Calculated properties

Formula, Space group, Method, net magnetization [μB per atom]
trigonal PbAg2S2, "P-3m1, no. 164", DFT-r2SCAN, 0.00
monoclinic WHgO4, "C2/c, no. 15", DFT-HSE06, 0.00
cubic Fe5Ti, "F-43m, no. 216", DFT-PBE, 1.67
tetragonal ZrSrO3, "P4/mbm, no. 127", DFT-r2SCAN, 0.00